Computed values

We ran DFT-r2SCAN on AcPa₉O₂₀ (space group P-1, triclinic) and found that its Ac 6d partial density of states at the Fermi level per eV per Ac atom is 0.024, its Ac 5f partial density of states at the Fermi level per eV per Ac atom is 0.014, its Pa 6d partial density of states at the Fermi level per eV per Pa atom is 0.024, its Pa 5f partial density of states at the Fermi level per eV per Pa atom is 0.55 and its O 2p partial density of states at the Fermi level per eV per O atom is 0.013.
We ran DFT-r2SCAN on the nickel gallium silicide Ni$_{14}$GaSi (space group #123) and found that its Ni 3d partial density of states at the Fermi level per eV per Ni atom is 1.22, its Ga 4s partial density of states at the Fermi level per eV per Ga atom is 0.063, its Ga 4p partial density of states at the Fermi level per eV per Ga atom is 0.18 and its Si 3p partial density of states at the Fermi level per eV per Si atom is 0.25.
We ran DFT-r2SCAN on intermetallic Ba$_8$RhCuAu$_2$ (space group #10) and found that its Ba 5d partial density of states at the Fermi level per eV per Ba atom is 0.60, its Rh 4d partial density of states at the Fermi level per eV per Rh atom is 0.11, its Cu 3d partial density of states at the Fermi level per eV per Cu atom is 0.018 and its Au 5d partial density of states at the Fermi level per eV per Au atom is 0.020.
We ran DFT-r2SCAN on the manganese iron germanide MnFeGe (space group #62) and found that its Mn 3d partial density of states at the Fermi level per eV per Mn atom is 0.55, its Fe 3d partial density of states at the Fermi level per eV per Fe atom is 0.50, its Ge 4s partial density of states at the Fermi level per eV per Ge atom is 0.050 and its Ge 4p partial density of states at the Fermi level per eV per Ge atom is 0.25.
We ran r²SCAN+rVV10 on SnTe5 (space group P2/m) and found that its Sn 5s partial density of states at the Fermi level per eV per Sn atom is 0.18, its Sn 5p partial density of states at the Fermi level per eV per Sn atom is 0.10, its Te 5s partial density of states at the Fermi level per eV per Te atom is 0.020 and its Te 5p partial density of states at the Fermi level per eV per Te atom is 0.40.
We ran DFT-r2SCAN on MgFe3Rh4 (space group Pmmm) and found that its Fe 3d partial density of states at the Fermi level per eV per Fe atom is 0.46 and its Rh 4d partial density of states at the Fermi level per eV per Rh atom is 0.11.
We ran DFT-r2SCAN on Hf3Cu2Al4 (space group C2/m) and found that its Hf 5d partial density of states at the Fermi level per eV per Hf atom is 0.79, its Cu 3d partial density of states at the Fermi level per eV per Cu atom is 0.14 and its Al 3p partial density of states at the Fermi level per eV per Al atom is 0.17.
We ran DFT-r2SCAN on intermetallic Ca$_3$Ga$_9$Al$_2$ (space group #71) and found that its Ca 3d partial density of states at the Fermi level per eV per Ca atom is 0.30, its Ga 4s partial density of states at the Fermi level per eV per Ga atom is 0.070, its Ga 4p partial density of states at the Fermi level per eV per Ga atom is 0.25 and its Al 3p partial density of states at the Fermi level per eV per Al atom is 0.22.
We ran DFT-r2SCAN on YScNiZn (space group F-43m) and found that its Y 4d partial density of states at the Fermi level per eV per Y atom is 0.60, its Sc 3d partial density of states at the Fermi level per eV per Sc atom is 0.60, its Ni 3d partial density of states at the Fermi level per eV per Ni atom is 0.45 and its Zn 3d partial density of states at the Fermi level per eV per Zn atom is 0.010.
We ran DFT-r2SCAN on the lanthanum palladium oxide La$_4$Pd$_2$O (space group #139) and found that its La 5d partial density of states at the Fermi level per eV per La atom is 1.06, its La 4f partial density of states at the Fermi level per eV per La atom is 0.079, its Pd 4d partial density of states at the Fermi level per eV per Pd atom is 0.16 and its O 2p partial density of states at the Fermi level per eV per O atom is 0.019.
When intermetallic WMnAl (space group #107) is calculated with DFT-r2SCAN, the W 5d partial density of states at the Fermi level per eV per W atom is 0.42, the Mn 3d partial density of states at the Fermi level per eV per Mn atom is 0.60 and the Al 3p partial density of states at the Fermi level per eV per Al atom is 0.063.
We ran DFT-r2SCAN on intermetallic MnRhIrAl (space group #216) and found that its Mn 3d partial density of states at the Fermi level per eV per Mn atom is 0.34, its Rh 4d partial density of states at the Fermi level per eV per Rh atom is 0.60, its Ir 5d partial density of states at the Fermi level per eV per Ir atom is 0.60 and its Al 3p partial density of states at the Fermi level per eV per Al atom is 0.12.